Simulation summary

1. CuNiSe₂S₂ (space group P2/m), (110) slab, 11.6 Å film: SevenNet-l3i5 (machine-learned potential) surface energy 0.1 J m⁻²
2. Hg₅S₂Se₂Te (space group Imm2), (100) slab, 6.5 Å film: DFT-PBEsol surface energy 0.2 J m⁻²
3. AlInN₂ (space group Pna2₁), (010) slab, 16.6 Å film: PBE+D3 (remark: doubtful: it includes the strain energy of another functional's geometry) surface energy 2.0 J m⁻²
4. B2 AgSc (space group Pm3̄m), (110) slab, 4.9 Å film: PET-OMat-S (machine-learned potential) surface energy 1.0 J m⁻²
5. ZrO₂ (space group Pca2₁), (100) slab, 8.0 Å film: DFT-PBE surface energy 1.1 J m⁻² [experimental value: ZrO2 (monoclinic, P21/c): mean surface energy 2.9 J/m² (surface enthalpy, hydrated surface, averaged over facets, calorimetry on nanoparticles)]
6. FeTaSc (space group Fmmm), (110) slab, 6.8 Å film: DFT-PBEsol (remark: doubtful) surface energy 2.4 J m⁻²
7. Al₆CuPt₂ (space group P3̄m1), (101̄0) slab, 14.3 Å film: PET-MAD-S 1.6 (machine-learned potential) surface energy 1.7 J m⁻²
8. Ni₃S₂ (space group R32), (101̄1) slab, 8.1 Å film: DFT-PBE surface energy 0.7 J m⁻²
9. CrTaC2 (space group R-3m), (10-10) surface, 3.6 Å film: PW91 (remark: doubtful: it includes the strain energy of another functional's geometry) surface energy 2.4 J m⁻²
10. SrCaTi2O6 (space group I-42m), (100) surface, 10.8 Å film: DFT-PBEsol surface energy 1.0 J m⁻²
11. GaInSbAs (space group P3m1), (112̄0) slab, 6.6 Å film: DFT-PBE surface energy 0.4 J m⁻²
12. delafossite InCuO₂ (space group R3̄m), (112̄0) slab, 8.4 Å film: DFT (r2SCAN) surface energy 1.1 J m⁻²
13. TiO₂ (space group Pnma), (010) slab, 5.7 Å film: Buckingham (force field) surface energy 0.7 J m⁻² [experimental value: TiO2 (rutile, P42/mnm): mean surface energy 2.2 J/m² (surface enthalpy)]
14. rocksalt AgCl, (001) slab, 5.4 Å film: DFT (LDA) (remark: doubtful: it includes the strain energy of another functional's geometry) surface energy 0.3 J m⁻²
15. AlScN₂ (space group P3m1), (112̄0) slab, 5.0 Å film: vdW-DF-C09 (remark: doubtful: it includes the strain energy of another functional's geometry) surface energy 2.0 J m⁻²
16. Mg2CdZnO4 (space group P3m1), (11-20) surface, 5.1 Å film: PBEsol+D3 (remark: doubtful: it includes the strain energy of another functional's geometry) surface energy 1.5 J m⁻²
17. CuCo₂ (space group I4/mmm), (100) slab, 3.8 Å film: MEAM (force field) surface energy 1.9 J m⁻²
18. MoW₂GeSi₅ (space group Cm), (010) slab, 6.8 Å film: MACE-MPA-0 (machine-learned potential) surface energy 1.9 J m⁻²
19. CaF2-type CoSi₂, (111) slab, 12.2 Å film: DFT-PBE (remark: doubtful: it includes the strain energy of another functional's geometry) surface energy 1.6 J m⁻²
20. Cs₂O (space group Pnnm), (001) slab, 10.5 Å film: PBEsol+D3(BJ) (remark: doubtful: it includes the strain energy of another functional's geometry) surface energy 0.5 J m⁻²
21. MgSr₂B₂S₆ (space group C2/m), (100) slab, 14.5 Å film: DFT-PBE (remark: doubtful: it includes the strain energy of another functional's geometry) surface energy 0.5 J m⁻²
22. FeCo (space group Cmmm), (010) slab, 12.1 Å film: MACE-MPA-0 (machine-learned potential) surface energy 2.3 J m⁻²
23. ZrS2 (space group Pca21), (100) surface, 12.8 Å film: DFT (LDA) (remark: doubtful: it includes the strain energy of another functional's geometry) surface energy 1.1 J m⁻²
24. Zr₂HfN₃ (space group Immm), (010) slab, 4.5 Å film: DFT-PBEsol surface energy 1.7 J m⁻²